Computed values

According to r2SCAN+rVV10, the reaction ZrH3* + F* + H2(g) → ZrH4* + HF(g) at a top Zr atom (originally bonded to 6 F; already out on the surface, 6.4 Å from its lattice site) on surface-fluorinated monoclinic ZrO2(-111) (F coverage: 18.0 atoms/nm²) (in a rebuilt form of the surface, 1.33 nm² cell) (remark: not checked against measurements; includes a rearrangement of the surface; the surface has many rebuilt forms, and lower ones may exist; the surface is metastable, as it has a lower form) has an energy change on ligand uptake of 2.13 eV.